Calculated properties

[r2SCAN] tetragonal ZnBeO2 (110) surface (I-42d): surface energy γ = 1.3 J/m²
[r2SCAN+rVV10] rhombohedral Li6Bi7Te14 (0001) surface (R-3): surface energy γ = 0.3 J/m²
[r2SCAN+rVV10] tetragonal beryllium telluride (301) surface (P42/mnm): surface energy γ = 0.5 J/m²
[r2SCAN] orthorhombic CsCuZrSe2S (010) surface (Cmcm): surface energy γ = 0.3 J/m²
[r2SCAN] rhombohedral Sc5Hf2Ta3Os10 (11-26) surface (R-3m): surface energy γ = 3.0 J/m²
[r2SCAN] Ta3C2 (P-3m1), (10-12) surface: surface energy γ = 2.2 J/m²
[r2SCAN+U] triclinic nickel metavanadate (010) surface: surface energy γ = 0.5 J/m²
[r2SCAN] triclinic Lu8O11 (3-11) surface (P-1): surface energy γ = 1.1 J/m²
[r2SCAN] orthorhombic CaPd2As2 (032) surface (Pccn): surface energy γ = 0.6 J/m²
[r2SCAN] tetragonal Ta6Ni16Ge3As4 (001) surface (I4/mmm), non-spin-polarized: surface energy γ = 1.6 J/m²
[r2SCAN] orthorhombic Mo3NiPt2 (023) surface (Pmmn), non-spin-polarized: surface energy γ = 2.6 J/m²
[r2SCAN] CoCu4Ge (P21/m), (010) surface: surface energy γ = 1.4 J/m²
[r2SCAN] hexagonal Hf3Mo2Si3 (11-22) surface (P63/mcm): surface energy γ = 2.3 J/m²
[r2SCAN+rVV10] trigonal MgSi4C4O (0001) surface (P-3m1): surface energy γ = 2.2 J/m²
[r2SCAN] L12 MnNi3 (100) surface: surface energy γ = 2.5 J/m²
[r2SCAN] tetragonal LaCuSb2 (111) surface (P4/nmm): surface energy γ = 0.8 J/m²
[r2SCAN+rVV10] trigonal bismuth diselenide (11-20) surface (P-3m1): surface energy γ = 0.2 J/m²
[r2SCAN] delafossite AgRhO2 (0001) surface: surface energy γ = 1.2 J/m²
[r2SCAN] monoclinic CsGaSe2 (010) surface (C2/c): surface energy γ = 0.1 J/m²
[r2SCAN+rVV10] rhombohedral NaSr3SbO6 (11-20) surface (R-3c): surface energy γ = 1.2 J/m²
[r2SCAN+rVV10] tetragonal CsIr4GaAl2Ge (001) surface (P4/nmm): surface energy γ = 0.1 J/m²
[r2SCAN] tetragonal ReIr4 (120) surface (I4/m): surface energy γ = 3.2 J/m²
[r2SCAN] tetragonal dinickel boride (112) surface (I4/mcm), non-spin-polarized: surface energy γ = 2.5 J/m²
[r2SCAN+rVV10] cubic Na2MgCl4 (310) surface (Fd-3m): surface energy γ = 0.3 J/m²
[r2SCAN] cubic IrBe4Al (331) surface (F-43m) (remark: may be polar): surface energy γ = 2.7 J/m²
[r2SCAN+rVV10] orthorhombic BaHgTe2 (001) surface (Pca21): surface energy γ = 0.4 J/m²
[r2SCAN] Ta3Mo3N4 (P4mm), (001) surface: surface energy γ = 1.4 J/m²
[r2SCAN] tetragonal Li6Cu4MgZn4Si5S20 (121) surface (I-4): surface energy γ = 0.5 J/m²
[r2SCAN] hexagonal Ni2Sn (11-24) surface (P63/mmc), non-spin-polarized: surface energy γ = 1.2 J/m²
[r2SCAN] hexagonal Y3Th2Sn3 (0001) surface (P63/mcm): surface energy γ = 1.1 J/m²
[r2SCAN] monoclinic PbCu16Cd8Si7Te8S24 (010) surface (Cm) (remark: may be polar): surface energy γ = 0.4 J/m²
[r2SCAN] hexagonal Ni3Sn (11-20) surface (P63/mmc), non-spin-polarized: surface energy γ = 1.8 J/m²